Crystal, System, Theory, Remark, "Zero-point energy correction to the activation barrier, relative to the adsorbed state [eV]", ΔZPE of the transition state relative to the separated reactants [eV], "Change in zero-point energy on adsorption, before reaction [eV]", ΔZPE of reaction (separated reactants → product) [eV]
amorphous SiO₂ surface with 4.1 OH nm⁻², "etch step (*O)3SiF + HF(g) → (*O)2SiF2 + *OH (HF breaking the Si-O back bond, with a neighbouring group of the surface as the proton's relay), initial bond lengths at one Si site: Si–F 1.59 Å, Si–O 1.60, 1.63, 1.63 Å, cell area 1.45 nm²", r²SCAN+rVV10, "one patch of a glass that a learned potential made; one site of one small amorphous model; the reference surface relaxed to a lower form; the surface is metastable, as it has a lower form", 0.01, 0.11, 0.1, 0.08